| Compound | Case | Theory | Remark | Result |
|---|---|---|---|---|
| W(110) (clean surface) | reaction MoO2Cl2 → MoO2Cl* + Cl* at a full inhibitor layer of butanal (bound by butanal → C4H7O* + ½ H2; 4.0 per nm²), 1.48 nm² surface unit cell, gas-phase pressure of 10 Pa | transition-state theory on optB88-vdW//r2SCAN+rVV10 | not checked against measurements; with estimated vibrations | log10 of the forward rate constant from the adsorbed state (s⁻¹) at 400 °C 5.3 |
| the reaction Rh(CH2CHCHCH2)* → Rh(CH2CHCHCH)* + H* on Rh(111) | - | RPBE//rev-vdW-DF2 | - | activation energy from the adsorbed reactant 0.63 eV |